Computed values

| compound | symmetry | system | functional | result |
|---|---|---|---|---|
| monoclinic Ca5 P8(131) slab | C2/m, monoclinic | top layer P, then P and Ca₅P₄ | r2SCAN meta-GGA | Δz of surface P (positive away from the slab center) -0.62 Å |
| orthorhombic Ca1 Ge1 Mg1(100) slab | Pnma, orthorhombic | top layer Ca, then Mg | r2SCAN meta-GGA | Δz of surface Ca (positive away from the slab center) -0.25 Å |
| rhombohedral Ce(HCO₂)₃(11-20) slab | R3m, rhombohedral | top layer O, then H, C and O | r²SCAN+U | Δz of surface O (positive away from the slab center) -0.81 Å |
| chalcopyrite Ga₀.₅Al₀.₅N(110) slab | - | top layer GaAlN₂, then GaAlN₂ | r2SCAN meta-GGA | Δz of surface N (positive away from the slab center) 0.00 Å; Δz of surface Al (positive away from the slab center) -0.20 Å; Δz of surface Ga (positive away from the slab center) -0.20 Å |
| tetragonal Cu1 Hf2 Sb3(110) slab | P-4m2, tetragonal | top layer half a layer of Hf₂Sb₂, then CuSb | r2SCAN meta-GGA | Δz of surface Hf (positive away from the slab center) -1.78 Å; Δz of surface Sb (positive away from the slab center) -0.43 Å |
| monoclinic Co1 La2 Mg1(100) slab | C2/m, monoclinic | top layer Mg, then La | r2SCAN meta-GGA | Δz of surface Mg (positive away from the slab center) -0.22 Å |
| Bi2Te3-type In₂Te₃(11-26) slab | - | top layer Te, then In and Te | r²SCAN+rVV10 | Δz of surface Te (positive away from the slab center) 0.37 Å |
| NbVP | Pnma | (210) surface, ending in P over Nb | r2SCAN meta-GGA | Δz of surface P (positive away from the slab center) 0.02 Å |
| t-LaNbO₄(001) slab | - | top layer 2 O, then LaNb | r2SCAN meta-GGA | Δz of surface O (positive away from the slab center) -0.13 Å |
| orthorhombic Ag2 Mg10 Y1(001) slab | Fmmm, orthorhombic | top layer half a layer of Mg, then 2 Mg and 2 Mg | r2SCAN meta-GGA | Δz of surface Mg (positive away from the slab center) -0.48 Å |
| orthorhombic Ba3 Co1 O9 Ru2(110) slab | Cmcm, orthorhombic | top layer half a layer of Ba₂Co₂, then O | r²SCAN+U | Δz of surface Ba (positive away from the slab center) -0.13 Å; Δz of surface Co (positive away from the slab center) -0.56 Å |
| 2H-AgFeO2 | P63/mmc | (11-20) surface, ending in half a plane of AgFeO2 over AgFeO2 | r²SCAN+U | Δz of surface Ag (positive away from the slab center) -0.07 Å; Δz of surface Fe (positive away from the slab center) -0.26 Å; Δz of surface O (positive away from the slab center) -0.02 Å |
| orthorhombic K2 Mn1 S2(010) slab | Ibam, orthorhombic | top layer K, then S | r²SCAN+rVV10 | Δz of surface K (positive away from the slab center) -0.01 Å |
| Mn5SiB2 | I4/mcm | (001) surface, ending in half a plane of Si over 2 Mn | r2SCAN meta-GGA | Δz of surface Si (positive away from the slab center) 0.08 Å |
| monoclinic Hg1 O4 W1(001) slab | C2/c, monoclinic | top layer half a layer of Hg, then 2 O | r2SCAN meta-GGA | Δz of surface Hg (positive away from the slab center) -0.01 Å |
| monoclinic O4 V1 Zr1(010) slab | C2/m, monoclinic | top layer O4 V1 Zr1, then O4 V1 Zr1 | r²SCAN+U | Δz of surface Zr (positive away from the slab center) -0.04 Å; Δz of surface V (positive away from the slab center) -0.14 Å |
| rhombohedral LaGaO₃(10-14) slab | R-3c, rhombohedral | top layer O, then LaGaO | r2SCAN meta-GGA | Δz of surface O (positive away from the slab center) -0.21 Å |
| alpha-LaS2 | P21/c | (10-1) surface, ending in La over S | r2SCAN meta-GGA | Δz of surface La (positive away from the slab center) -0.37 Å |
| Th2Au | I4/mcm | (101) surface, ending in Th over Au | r2SCAN meta-GGA | Δz of surface Th (positive away from the slab center) -0.19 Å |
| hexagonal B8 Nb7 Ru6(11-20) slab | P6/m, hexagonal | top layer Nb, then NbB | r2SCAN meta-GGA | Δz of surface Nb (positive away from the slab center) -0.12 Å |
| B2 TiPt(310) slab | Pm-3m, cubic | top layer TiPt, then TiPt | r2SCAN meta-GGA | Δz of surface Ti (positive away from the slab center) -0.42 Å; Δz of surface Pt (positive away from the slab center) 0.04 Å |
| tetragonal Ge2 Ru2 Y1(103) slab | I4/mmm, tetragonal | top layer Ru, then Ge | r2SCAN meta-GGA | Δz of surface Ru (positive away from the slab center) -0.14 Å |
| monoclinic Ca2 La1 O6 Sb1(10-1) slab | P2₁/c, monoclinic | top layer O, then O, O and Ca₂LaSb | r2SCAN meta-GGA | Δz of surface O (positive away from the slab center) -0.34 Å |
| monoclinic F2 O4 Pb2 S1(20-1) slab | C2/c, monoclinic | top layer O₂F, then Pb | r2SCAN meta-GGA | Δz of surface F (positive away from the slab center) -0.28 Å |